First-principles data

Calculations on VMnO$_{3}$-I with r²SCAN+U and HSE06 yield a highest polar longitudinal frequency of 781 cm-1.
Calculations on ordered MgTe$_{0.8}$S$_{0.2}$ in I$\bar{4}$m2 with r²SCAN and r²SCAN+rVV10 yield a static permittivity of 7.2.
With r2SCAN meta-GGA, we obtain for palladium silicide in P$\bar{6}$2m a mean phonon frequency (Pd) of 136 cm-1 and a mean phonon frequency (Si) of 279 cm-1.
With HSE06 + spin-orbit coupling, we obtain for hole transport in ordered Ba$_{2}$AuAs$_{0.5}$P$_{0.5}$ in P2/m a Seebeck coefficient at 300 K (doping 1e+18 per cm³) of 656 μV/K, a Seebeck coefficient at 300 K (doping 1e+19 per cm³) of 459 μV/K, a Seebeck coefficient at 300 K (doping 1e+20 per cm³) of 269 μV/K and a Seebeck coefficient at 300 K (doping 1e+21 per cm³) of 113 μV/K.
Calculations on ZrTlF$_{5}$ in P2$_{1}$/c with r2SCAN meta-GGA yield a mean on site force constant (Tl) of 27 N/m, a mean on site force constant (Zr) of 430 N/m and a mean on site force constant (F) of 118 N/m.
With r²SCAN + spin-orbit coupling, we obtain for HoAuGe in P63mc (remark: The undoped crystal's own electrons and holes change the coefficient by 10 μV/K or more up to 10²⁰ per cm³ at 300 K, up to 10²⁰ at 600 K and up to 10²⁰ at 900 K, and the second set's often at heavier doping and lower temperature too. Those values, of which some even have their sign reversed, hang on the overlap, and on giving electrons and holes the same relaxation time. r2SCAN can close a real gap. In the DFT code and without spin-orbit coupling, HSE06 gives these bands no gap) a undoped Seebeck coefficient (a, 300 K) of -32 μV/K, a undoped Seebeck coefficient (a, 600 K) of -25 μV/K, a undoped Seebeck coefficient (a, 900 K) of -15 μV/K, a undoped Seebeck coefficient (c, 300 K) of -48 μV/K, a undoped Seebeck coefficient (c, 600 K) of -56 μV/K and a undoped Seebeck coefficient (c, 900 K) of -46 μV/K.
Calculations on hole transport in C4H6AgN3O3S in No. 2 with HSE06 + spin-orbit coupling (remark: The holes are so heavy that they may hop rather than move in bands, which the calculation assumes) yield a Seebeck coefficient at 300 K (doping 1e+18 per cm³) of 765 μV/K, a Seebeck coefficient at 300 K (doping 1e+19 per cm³) of 567 μV/K, a Seebeck coefficient at 300 K (doping 1e+20 per cm³) of 368 μV/K and a Seebeck coefficient at 300 K (doping 1e+21 per cm³) of 169 μV/K.
With HSE06 hybrid DFT, we obtain for BaZn2Si2O7 in Cmcm an electronic permittivity of 2.77, a refractive index of 1.67, a birefringence of 0.044, a reflectance below the gap of 0.062 and an electronic polarisability of 14.9 Å³ per formula unit.
Calculations on Al$_{2}$BiSe$_{4}$ in P4/nnc with r²SCAN and r²SCAN+rVV10 yield a highest polar longitudinal frequency of 449 cm-1.
With r²SCAN+U+rVV10, we obtain for VRbBr$_{3}$ in P6$_{3}$cm a spontaneous polarisation of 0.0 μC/cm², a switching barrier upper bound of 0.0 meV/atom, a polar well depth upper bound of 0.0 meV/atom and a non-polar reference's energy above the crystal of 0.0 meV/atom.
Calculations on weberite-type TaLa$_{3}$O$_{7}$ with r2SCAN meta-GGA yield a highest mode slope of 3.9 cm-1/GPa, a highest mode Gruneisen parameter of 0.57, a least Gruneisen parameter of modes from 50 cm-1 of 0.1 and a bulk modulus of 125 GPa.
Calculations on Sr$_{2}$TeF$_{2}$ in I4/mmm with HSE06 hybrid DFT yield an electronic permittivity of 4.09, a refractive index of 2.02, a birefringence of 0.260, a reflectance below the gap of 0.115 and an electronic polarisability of 13.8 Å³ per formula unit.
Calculations on cobalt(II) iodate in P2$_{1}$ with r²SCAN and HSE06 yield an elastic constant (C11) of 100 GPa, an elastic constant (C12) of 24.9 GPa, an elastic constant (C13) of 39.5 GPa, an elastic constant (C22) of 28.4 GPa, an elastic constant (C23) of 33.1 GPa and an elastic constant (C33) of 100 GPa.
With r²SCAN + spin-orbit coupling, we obtain for ordered CdSnAs$_{1.5}$P$_{0.5}$ in C2 (remark: The undoped crystal's own electrons and holes change the coefficient by 10 μV/K or more up to 10¹⁸ per cm³ at 300 K, up to 10¹⁹ at 600 K and up to 10¹⁹ at 900 K, and the second set's often at heavier doping and lower temperature too. Those values, of which some even have their sign reversed, hang on the gap, and on giving electrons and holes the same relaxation time. r2SCAN usually makes a gap too narrow. HSE06 gives these bands a gap of 0.50 eV) a undoped conductivity over relaxation time (best conducting, 300 K) of 0.045 ×10¹⁸ per Ω m s, a undoped conductivity over relaxation time (best conducting, 600 K) of 0.48 ×10¹⁸ per Ω m s, a undoped conductivity over relaxation time (best conducting, 900 K) of 1.3 ×10¹⁸ per Ω m s, a undoped conductivity over relaxation time (second, 300 K) of 0.034 ×10¹⁸ per Ω m s, a undoped conductivity over relaxation time (second, 600 K) of 0.39 ×10¹⁸ per Ω m s and a undoped conductivity over relaxation time (second, 900 K) of 1.1 ×10¹⁸ per Ω m s.
Calculations on CoSr$_{2}$LiN$_{2}$ in P4$_{2}$/mnm (at a temperature of 300 K) with r2SCAN meta-GGA yield a lattice thermal conductivity within one 100 nm grain (a) of 6.9 W/(m K), a lattice thermal conductivity within one 100 nm grain (b) of 6.9 W/(m K) and a lattice thermal conductivity within one 100 nm grain (c) of 4.3 W/(m K).
With r2SCAN meta-GGA, we obtain for Bi3TeO7 in C2221 a volume of 15.3 Å³ per atom.